Simulation summary

At the a mean-field microkinetic model on optB88-vdW//rev-vdW-DF2 (worse than guessing on published processes) level, thermal ALD of Ru on Ru(0001) from Ru3(CO)12, then O2, then NH3 (doses: 10 Pa for 2 s then 100 Pa for 10 s then 100 Pa for 10 s, with 5 s purges) (remark: this model missed its lab check; the model has no sink for the precursor's carbon, so any that stays limits growth; unlimited, CVD-like growth from an endless supply of gas) shows a net Ru growth per cycle (100 °C) of 6.5 atoms/nm² and a net Ru growth per cycle (200 °C) of 3200 atoms/nm².